Compound & Space group & Case & Method & Remark & Result \\
\hline
Mo$_{2}$NbTi & Pm, no. 6 & - & PET-OMat-S (machine-learned potential) & - & bulk modulus 186 GPa \\
Se$_{3}$Y$_{2}$ & Fddd, no. 70 & - & PBEsol & - & calculated smallest direct gap 1.173 eV \\
Au$_{3}$Ba & R-3m, no. 166 & - & PBEsol & doubtful & mean Fermi velocity 7.065 10⁵ m/s \\
Hf$_{2}$Ir$_{6}$Pt$_{3}$Zr & C2/m, no. 12 & (001) biaxial strain, ε = -0.75% & PBEsol & - & lowest optical phonon at the zone centre (negative if imaginary) 92.17 cm⁻¹ \\